Formula  Symmetry  Method  Incompressibility [GPa]
Ti3Se2S4  P3m1, #156  r2SCAN+rVV10  40
Zr4MnPd3  P4/mmm, #123  r2SCAN meta-GGA  124
MgHg2Te3  Cmc21, #36  r2SCAN+rVV10  41
Sc6IrO12  R-3  r2SCAN meta-GGA  178